| crystal | space group | case | functional | remark | ⁹Be hyperfine tensor principal value of least absolute size [MHz] | intermediate-magnitude principal ⁹Be hyperfine value [MHz] | largest in absolute value of the three ⁹Be principal hyperfine couplings [MHz] |
|---|---|---|---|---|---|---|---|
| BN | F-43m | Be on B's site next to Mg on B's site, charge -1, spin 1/2, about Cs symmetry, nucleus: Be with 4 N at 1.64 to 1.67 Å, part of the defect, 1.64 Å from the atom with the most spin | HSE06 | - | 3.08 | 5.26 | 6.91 |
| GaAs | - | nearest-neighbor V$_{\mathrm{As}}$–Be$_{\mathrm{Ga}}$ pair, charge +1, spin 1/2, about Cs symmetry, nucleus: Be with 3 As at 2.20 to 2.21 Å, part of the defect, 4.4 Å from the atom with the most spin | HSE06 | this charge is never the stable one | -0.76 | -0.78 | -1.46 |